Simulation summary

λ-manganese dioxide by PBE -> D_calc 4.36 g/cc, formation energy ΔEcp relative to the most competing phases 49 meV/atom, atomization energy per atom 5.01 eV per atom [measured: MnO2 (phase not stated): density 5 g/cm³ (298 K), cohesive energy 1299.1 kJ/mol (298.15 K, atomisation enthalpy at 298 K)]
FeCoIr2 (space group Pmm2) by r²SCAN -> D_calc 15.93 g/cc, formation energy ΔEcp relative to the most competing phases 53 meV/atom, atomization energy per atom 5.98 eV per atom, density of states at the Fermi energy 0.66 per eV per atom
Na₃Mn₂O₅ (space group P1̄, triclinic) by r²SCAN+U -> D_calc 4.15 g/cc
Cs₂ScAlS₄ (space group C2, monoclinic) by r²SCAN+rVV10 -> D_calc 3.03 g/cc, formation energy ΔEcp relative to the most competing phases 73 meV/atom, atomization energy per atom 4.43 eV per atom